Calculated properties

compound & symmetry & system & method & result \\
\hline
rhombohedral CdSnSb$_{2}$ & R3m, No. 160 & (0001) biaxial strain, ε = -3% & PBE & density of states within about 0.2 eV of the Fermi level 0.246 states/eV per atom; mean Fermi velocity 4.975 10⁵ m/s; energy relative to the unstrained cell 16.10 meV/atom; mean in-plane stress, positive in tension -2.375 GPa \\
rhombohedral BiScSTe$_{2}$ & R3m, No. 160 & - & PBE+D3(BJ) & density of states within about 0.2 eV of the Fermi level 0.258 states/eV per atom \\
hexagonal KGeAsCl$_{2}$ & P$\bar{6}$m2, No. 187 & at p = 1.5 GPa & PBEsol & density of states within about 0.2 eV of the Fermi level 1.082 states/eV per atom \\
ZrN & P63/mmc & - & PBEsol & density of states within about 0.2 eV of the Fermi level 0.263 states/eV per atom; mean Fermi velocity 4.751 10⁵ m/s \\
CuCdPb2O4 & P4mm, tetragonal & - & TPSS & density of states within about 0.2 eV of the Fermi level 0.242 states/eV per atom \\
HfNbO4 & R-3m, rhombohedral & - & PBEsol & density of states within about 0.2 eV of the Fermi level 0.995 states/eV per atom \\
Cr2GaC MAX phase & P63/mmc & -3% uniaxial strain along [1-100] & PW91 & density of states within about 0.2 eV of the Fermi level 0.779 states/eV per atom \\
monoclinic Ag$_{4}$PdCuSn$_{2}$ & Pm, No. 6 & (001) biaxial strain, ε = -0.75% & vdW-DF-C09 & density of states within about 0.2 eV of the Fermi level 0.297 states/eV per atom \\